Simulation summary

N₂ on the GaN(0001) surface with 3/4 ML OH and 1/4 ML H₂O on the top Ga atoms (adsorbed without dissociation, 0.95/nm²) was studied in r²SCAN+rVV10 (remark: not checked against measurements; the slab has an unscreened polarization field; the surface is metastable, as it has a lower form), where its ΔE_ads (negative means binding) equals -0.13 eV.